Calculated properties

With r2SCAN+SOC, we obtain for Ag3Zn3Au2La4 [Fmm2] (remark: doubtful: it includes the strain energy of another functional's geometry) a mixing energy relative to La2AuAg3 and La2AuZn3 in the Pmm2 structure of -14.93 meV per atom.